First-principles data

Ru3Ni7 [C2/m, no. 12] | MACE-MPA-0 (machine-learned potential) | bulk modulus B: 222 GPa
Ca3HgO [Pm-3m, no. 221], lattice fixed to that of Ca3ZnO | hybrid DFT (HSE06) (remark: doubtful) | S-wave velocity of the polycrystalline material: 2.872 km s⁻¹ | Debye temperature from elastic constants: 333.4 K
In9SnBi2 [P4/mmm], +1% biaxial strain in the (001) plane, other dimensions held | DFT-PBEsol | average DOS within approximately ±0.4 eV of the Fermi level: 0.513 states/eV per atom
Cu2C3S3 [P-1] | DFT (LDA) (remark: doubtful: it includes the strain energy of another functional's geometry) | ΔHf: 0.07 eV per atom
Ru6In5P [Immm] | hybrid DFT (HSE06) | average DOS within approximately ±0.4 eV of the Fermi level: 0.425 states/eV per atom
PbBi2HfO6 [R3, no. 146] | DFT-PBEsol | mean atomic volume: 15.5 Å³ per atom
Hf4ZrS6Se4 [P3m1, no. 156] | rev-vdW-DF2 | hole eff. mass (directional harmonic avg.): 0.307 m_0
Hf3ZrC2S2 [P-6m2], P-6m2 order with 15% unlike pairs | DFT-PBEsol | average DOS within approximately ±0.4 eV of the Fermi level: 0.199 states/eV per atom | E − E(P3m1 ordering): 0.957 meV/atom
CrSn2 [I4/mcm] | DFT-PBEsol | ΔHf: 0.07 eV per atom
Ag2IrBr6 [R-3, no. 148] | HSE06+D3(BJ) | calculated band gap: 0.00 eV
Sc2Se3 (scandium(III) selenide) [Pnma, no. 62] | rev-vdW-DF2 (remark: doubtful: the gap is so narrow that the bands may be inverted) | hole eff. mass (directional harmonic avg.): 0.579 m_0
Fe3B2 [P4/mbm], at 1.5 GPa | DFT-PBEsol | calculated band gap: 0.00 eV
Co3Ni [I4/mmm, no. 139] | DFT (r2SCAN) | magnetization M: 1.53 μ_B/atom
Ta2NbGe2 [P4/mbm] | DFT-PBEsol | C33: 293.9 GPa | C44: 132.6 GPa | Poisson's ratio (Hill): 0.285 | longitudinal acoustic velocity (polycrystalline average): 5.231 km s⁻¹ | S-wave velocity of the polycrystalline material: 2.866 km s⁻¹ | Debye temperature from elastic constants: 375.1 K
ZrSe [P-62m] | HSE12s | average DOS within approximately ±0.2 eV of the Fermi level: 0.243 states/eV per atom
C2H8ClNOGe [P-1], at 1.5 GPa | rev-vdW-DF2 | calculated direct gap Eg,dir: 4.007 eV
Al7As3Bi4 [R3m, no. 160] | PET-OMAD-S (machine-learned potential) | ΔHf: -0.06 eV per atom
SiSeO [P31] | DFT-PBEsol | Debye temperature from elastic constants: 334.9 K
C16H4Br4N4 [P-1, no. 2] | DFT (LDA) (remark: doubtful) | CBM effective mass: 3.24 m_0
TiSi2O6 [C2, no. 5], +1.8% shear deformation between [001] and [010] | DFT-PBEsol (remark: doubtful) | CBM effective mass: 5.78 m_0
CoNiAl12 [P-1], +2.4% uniaxial strain along [001], other dimensions held | GAM | average DOS within approximately ±0.4 eV of the Fermi level: 0.397 states/eV per atom | energy relative to the unstrained structure: 5.362 meV/atom | σ_uniaxial (tensile > 0): 4.980 GPa
Hf4CrC2N3 [I4mm, no. 107], lattice fixed to that of Ti4CrC2N3 | HSEsol | average DOS within approximately ±0.2 eV of the Fermi level: 0.212 states/eV per atom | DOS spin polarization near EF: 22.88 % | maximum site-projected spin moment: 2.195 μ_B
C10H24N2NiO6 [C2, no. 5], under an applied pressure of 4 GPa | r2SCAN+rVV10 | lowest optical phonon frequency at Γ (imaginary shown as negative): -52.02 1/cm
BaAlSiF [P4/nmm, no. 129] | DFT (r2SCAN) | calculated band gap: 0.00 eV